First-principles data

[DFT-PBEsol] NiO (R-3m), ε_[1-100] = +0.75%, uniaxial: lattice constant a = 2.938 Å, lattice constant c = 7.064 Å, density = 7.083 g/cm³, mean distance to the nearest neighbour = 2.059 Å, shortest distance from Ni to its first shell of neighbours = 2.059 Å, longest distance from Ni to its first shell of neighbours = 2.065 Å; vs measured: unstrained NiO (NaCl type, rhombohedrally distorted, R-3m): a = 4.18 Å; unstrained NiO (trigonal, R-3m): density = 6.79 g/cm³ (296 K, X-ray density)
[DFT-PBEsol] Ba3FeTa2O9 (P-3m1): lowest optical phonon at the zone centre (negative if imaginary) = 93.61 cm⁻¹
[PET-OMat-S (machine-learned potential)] Fe5CoPd2Ni2 (P4/mmm), (001) biaxial strain, ε = +1%: volume = 12.4 Å³/atom
[PET-OMat-S (machine-learned potential)] MnAu6Ag2 (C2/m), +1.2% biaxial strain in the (100) plane: energy relative to the unstrained cell = 2.086 meV/atom, mean in-plane stress, positive in tension = 1.595 GPa